Calculated properties

* gas-phase adduct of RhCl(CO)$_2$ with CH$_4$ preceding oxidative addition to form RhH(CH$_3$)Cl(CO)$_2$, singlet: r²SCAN-D4//ωB97X-D3(BJ) (remark: not checked against measurements) enthalpy at 298 K relative to the separated reactants -41.3 kJ/mol
* reactant complex of the gas-phase reaction Al(CH3)3 + Si(OH)3(Si(OH)3) → Al(Si(OH)3)(CH3)2 + Si(OH)3(CH3), singlet; second reactant: a molecular model of an oxygen vacancy, which is an Si-Si bond; surface modeled: silica: PBE0-D3(BJ)//ωB97X-D3(BJ) (remark: not checked against measurements) enthalpy at 298 K relative to the separated reactants -85.1 kJ/mol
* the reactant complex of the gas-phase reaction HfCp2Cl2 + Si(OH)(CH3)(OSiH3)2 → Hf(OSi(CH3)(OSiH3)2)CpCl2 + CpH, singlet; second reactant: a molecular model of a silanol beside a methyl; surface modeled: a low-k organosilicate: ωB97M-V//ωB97X-D3(BJ) (remark: not checked against measurements) enthalpy at 298 K relative to the separated reactants -40.7 kJ/mol
* product complex of the gas-phase ligand exchange Ru(Me-amd)2(CO)2 + BH3 → RuH(Me-amd)(CO)2 + BH2N(C(CH3)(NCH3))(CH3), singlet; Me-amd: N,N'-dimethylacetamidinate: ωB97M-V//ωB97X-D3(BJ) (remark: not checked against measurements) enthalpy at 298 K relative to the separated reactants -307.9 kJ/mol
* product complex of the gas-phase protolysis Mo(CH2CHCH2)Cp(CO)2 + HCl → MoCpCl(CO)2 + CH3CHCH2, singlet: ωB97M-V//ωB97X-D3(BJ) (remark: not checked against measurements) enthalpy at 298 K relative to the separated reactants -79.7 kJ/mol
* TiCl4·(CH3)2NNH2 adduct preceding gas-phase protolysis to Ti(CH3N(CH3)NH)Cl3 and HCl, multiplicity = 1: PW6B95-D3(BJ)//ωB97X-D3(BJ) (remark: not checked against measurements) enthalpy at 298 K relative to the separated reactants -73.1 kJ/mol
* intermediate complex in the ligand exchange ZrF$_4$ + AlI$_3$ → ZrF$_3$I + AlFI$_2$ in the gas phase, singlet, with both the old and the new bonds, off the path: PW6B95-D3(BJ)//ωB97X-D3(BJ) (remark: not checked against measurements) enthalpy at 298 K relative to the separated reactants -119.7 kJ/mol
* an intermediate of the gas-phase silylation RhCl(CO)2 + SiHCl3 → Rh(SiCl3)(CO)2 + HCl, singlet, whose only reacting bonds are the old Rh-Cl and the new Rh-Si, off the path: ωB97M-V//ωB97X-D3(BJ) (remark: not checked against measurements) enthalpy at 298 K relative to the separated reactants -81.8 kJ/mol
* gas-phase adduct of Co(CO)$_3$ with H$_2$O preceding oxidative addition to form CoH(OH)(CO)$_3$, doublet: r²SCAN-D4//ωB97X-D3(BJ) (remark: not checked against measurements) enthalpy at 298 K relative to the separated reactants -48.6 kJ/mol
* the reactant complex of the gas-phase reaction MoO2Br2 + SiH3OH → MoO2(OSiH3)Br + HBr, singlet; second reactant: a molecular model of a lone silanol, in its smallest model; surface modeled: silica: PW6B95-D3(BJ)//ωB97X-D3(BJ) (remark: not checked against measurements) enthalpy at 298 K relative to the separated reactants -30.7 kJ/mol
* gas-phase adduct of IrCl(CO)$_2$ with SiH$_2$Cl$_2$ preceding oxidative addition to form Ir(SiH$_2$Cl)Cl$_2$(CO)$_2$, singlet: PW6B95-D3(BJ)//ωB97X-D3(BJ) (remark: not checked against measurements) enthalpy at 298 K relative to the separated reactants -66.8 kJ/mol
* gas-phase adduct of W(CO)$_5$ with N$_2$H$_4$ preceding oxidative addition to form W(NH$_2$)$_2$(CO)$_5$, singlet: ωB97M-V//ωB97X-D3(BJ) (remark: not checked against measurements) enthalpy at 298 K relative to the separated reactants -139.8 kJ/mol
* product complex of the gas-phase reaction HfCpCl3 + Si(OCH3)(OSiH3)3 → Hf(OSi(OSiH3)3)Cl3 + cyclo[CH(CH3)CHCHCHCH], singlet; second reactant: a molecular model of a methoxy group; surface modeled: silica: r²SCAN-D4//ωB97X-D3(BJ) (remark: not checked against measurements) enthalpy at 298 K relative to the separated reactants -83.4 kJ/mol
* pre-reaction complex of the gas-phase insertion IrH(CO)$_4$ + SiH$_2$ → Ir(SiH$_3$)(CO)$_4$, singlet: PBE0-D3(BJ)//ωB97X-D3(BJ) (remark: not checked against measurements) enthalpy at 298 K relative to the separated reactants -70.3 kJ/mol
* the reactant complex of the gas-phase protolysis WO2Cl2 + HCOOH → WO2(HCOO)Cl + HCl, singlet: ωB97M-V//ωB97X-D3(BJ) (remark: not checked against measurements) enthalpy at 298 K relative to the separated reactants -63.2 kJ/mol
* reactant complex of the gas-phase reaction MoO2Br2 + Si(O)(OSiH3)2 → MoO2(OSiBr(OSiH3)2)Br, singlet; second reactant: a molecular model of a silanone, which is an Si=O; surface modeled: silica: PW6B95-D3(BJ)//ωB97X-D3(BJ) (remark: not checked against measurements) enthalpy at 298 K relative to the separated reactants -62.3 kJ/mol
* product complex of the gas-phase silylation Al(N(CH3)2)3 + SiH4 → Al(N(CH3)2)2(SiH3) + HN(CH3)2, singlet: r²SCAN-D4//ωB97X-D3(BJ) (remark: not checked against measurements) enthalpy at 298 K relative to the separated reactants -32.3 kJ/mol
* gas-phase IrF$_6$ + Zn(C$_2$H$_5$)$_2$ ligand-exchange product complex before dissociation into Ir(C$_2$H$_5$)F$_5$ and Zn(C$_2$H$_5$)F, quartet: PW6B95-D3(BJ)//ωB97X-D3(BJ) (remark: not checked against measurements; strong spin-orbit coupling is left out) enthalpy at 298 K relative to the separated reactants -362.1 kJ/mol
* the reactant complex of the gas-phase silylation ScCl3 + SiH2Cl2 → Sc(SiHCl2)Cl2 + HCl, singlet: PW6B95-D3(BJ)//ωB97X-D3(BJ) (remark: not checked against measurements) enthalpy at 298 K relative to the separated reactants -67.0 kJ/mol
* reactant complex of the gas-phase abstraction Mo(PhEt)2 + OH → Mo(cyclo[C(CHCH3)CHCHCHCHCH])(PhEt) + H2O, doublet; PhEt: ethylbenzene: r²SCAN-D4//ωB97X-D3(BJ) (remark: not checked against measurements) enthalpy at 298 K relative to the separated reactants -110.0 kJ/mol
* reactant complex of the gas-phase abstraction Ir(MeCp)(cod) + H → Ir(cyclo[C(CH2)CHCHCHCH])(cod) + H2, doublet; cod: 1,5-cyclooctadiene: PW6B95-D3(BJ)//ωB97X-D3(BJ) (remark: not checked against measurements) enthalpy at 298 K relative to the separated reactants -0.9 kJ/mol
* gas-phase BBr$_3$ + Al(CH$_3$)$_3$ ligand-exchange product complex before dissociation into BBr$_2$CH$_3$ and Al(CH$_3$)$_2$Br, singlet: r²SCAN-D4//ωB97X-D3(BJ) (remark: not checked against measurements) enthalpy at 298 K relative to the separated reactants -165.9 kJ/mol
* the reactant complex of the gas-phase ligand exchange Ga(CH3)3 + SiH3N(CH3)2 → Ga(N(CH3)2)(CH3)2 + SiH3CH3, singlet: PW6B95-D3(BJ)//ωB97X-D3(BJ) (remark: not checked against measurements) enthalpy at 298 K relative to the separated reactants -61.9 kJ/mol
* intermediate complex in the gas-phase insertion reaction of TiBr$_4$ with SiH$_2$ forming Ti(SiH$_2$Br)Br$_3$, singlet, with both the old and the new bonds, off the path: ωB97M-V//ωB97X-D3(BJ) (remark: not checked against measurements) enthalpy at 298 K relative to the separated reactants -113.2 kJ/mol